{"compound": "monoclinic AuNiSb₄", "space_group": "P2₁/c", "system": "Mössbauer hyperfine parameters of 197Au", "method": "r2SCAN meta-GGA", "quadrupolar splitting for Au [mm/s]": 0.38, "principal component of the electric field gradient at the gold site [×10²¹ V/m²]": 3.34, "asymmetry parameter of the electric field gradient at Au": 0.67}
{"compound": "trigonal Ir₂MgO₉Sr₃", "space_group": "P-3m1", "system": "Mössbauer hyperfine parameters of 193Ir", "method": "r2SCAN meta-GGA", "quadrupolar splitting for Ir [mm/s]": -0.30, "principal component of the electric field gradient at the iridium site [×10²¹ V/m²]": -1.95, "asymmetry parameter of the electric field gradient at Ir": 0.00}
{"compound": "Sr3Au4Al4", "space_group": "I-43m", "system": "197Au Mössbauer spectrum", "method": "r2SCAN meta-GGA", "quadrupolar splitting for Au [mm/s]": -2.26, "principal component of the electric field gradient at the gold site [×10²¹ V/m²]": -21.3, "asymmetry parameter of the electric field gradient at Au": 0.00}
{"compound": "Fe7Ir", "space_group": "I4/mmm", "system": "193Ir Mössbauer spectrum", "method": "r2SCAN meta-GGA", "quadrupolar splitting for Ir [mm/s]": -0.04, "principal component of the electric field gradient at the iridium site [×10²¹ V/m²]": -0.29, "asymmetry parameter of the electric field gradient at Ir": 0.00}
{"compound": "tetragonal Ag₂AlAu", "space_group": "I4/mmm", "system": "Mössbauer hyperfine parameters of 197Au", "method": "r2SCAN meta-GGA", "quadrupolar splitting for Au [mm/s]": -1.48, "principal component of the electric field gradient at the gold site [×10²¹ V/m²]": -14.0, "asymmetry parameter of the electric field gradient at Au": 0.00}
{"compound": "Sr4Fe3IrO12", "space_group": "P4/m", "system": "193Ir Mössbauer spectrum", "method": "r2SCAN meta-GGA", "quadrupolar splitting for Ir [mm/s]": -0.43, "principal component of the electric field gradient at the iridium site [×10²¹ V/m²]": -2.80, "asymmetry parameter of the electric field gradient at Ir": 0.00}
{"compound": "orthorhombic CuGd₂Ir₂", "space_group": "Immm", "system": "Mössbauer hyperfine parameters of 193Ir", "method": "r2SCAN meta-GGA", "quadrupolar splitting for Ir [mm/s]": -5.90, "principal component of the electric field gradient at the iridium site [×10²¹ V/m²]": -34.3, "asymmetry parameter of the electric field gradient at Ir": 0.85}
{"compound": "Sr2Rh4IrSb3", "space_group": "P-4m2", "system": "193Ir Mössbauer spectrum", "method": "r2SCAN meta-GGA", "quadrupolar splitting for Ir [mm/s]": 1.23, "principal component of the electric field gradient at the iridium site [×10²¹ V/m²]": 7.99, "asymmetry parameter of the electric field gradient at Ir": 0.00}
{"compound": "rhombohedral IrLaZn₂", "space_group": "R3m", "system": "Mössbauer hyperfine parameters of 193Ir", "method": "r2SCAN meta-GGA", "quadrupolar splitting for Ir [mm/s]": 3.96, "principal component of the electric field gradient at the iridium site [×10²¹ V/m²]": 25.7, "asymmetry parameter of the electric field gradient at Ir": 0.00}
{"compound": "BiAuSe", "space_group": "P3m1", "system": "197Au Mössbauer spectrum", "method": "r2SCAN+rVV10", "quadrupolar splitting for Au [mm/s]": -0.23, "principal component of the electric field gradient at the gold site [×10²¹ V/m²]": -2.21, "asymmetry parameter of the electric field gradient at Au": 0.00}
{"compound": "tetragonal Al₂IrPd", "space_group": "P4/mmm", "system": "Mössbauer hyperfine parameters of 193Ir", "method": "r2SCAN meta-GGA", "quadrupolar splitting for Ir [mm/s]": -1.55, "principal component of the electric field gradient at the iridium site [×10²¹ V/m²]": -10.1, "asymmetry parameter of the electric field gradient at Ir": 0.00}
{"compound": "orthorhombic IrNi₅Zr₂", "space_group": "Pbam", "system": "Mössbauer hyperfine parameters of 193Ir", "method": "r2SCAN meta-GGA", "quadrupolar splitting for Ir [mm/s]": -2.44, "principal component of the electric field gradient at the iridium site [×10²¹ V/m²]": -15.7, "asymmetry parameter of the electric field gradient at Ir": 0.20}